Computed values

1. LaAl3Te6 in P-62m: r2SCAN+rVV10 magnetization M 0.00 Bohr magnetons per atom
2. VPd2Cu in I4/mmm: DFT (r2SCAN) magnetization M 0.00 Bohr magnetons per atom
3. Zn2Sc2O5 in C2/c: DFT (r2SCAN) magnetization M 0.00 Bohr magnetons per atom
4. Co2GaTaS6 in R-3m: r2SCAN+rVV10 (remark: the magnetic order is undecided) magnetization M 0.07 Bohr magnetons per atom
5. Zn2InAlS5 in P31m: optB86b-vdW magnetization M 0.00 Bohr magnetons per atom
6. NiCoTe3 in P2/m: r2SCAN+rVV10 magnetization M 0.00 Bohr magnetons per atom
7. NbCrCo2 in P4/mmm: DFT (r2SCAN) magnetization M 0.00 Bohr magnetons per atom
8. PdSnGe in Pmn21: DFT (PBEsol) magnetization M 0.00 Bohr magnetons per atom
9. W2Te3 in R-3: r2SCAN+rVV10 magnetization M 0.00 Bohr magnetons per atom
10. LiCuBeSiO4 in I-4: r2SCAN+rVV10 magnetization M 0.00 Bohr magnetons per atom
11. ZrTa2O7 in P21/c: r2SCAN+rVV10 magnetization M 0.00 Bohr magnetons per atom
12. TiCr2Ir3 in P4/mmm: DFT (r2SCAN) (remark: the magnetic order is undecided) magnetization M 0.15 Bohr magnetons per atom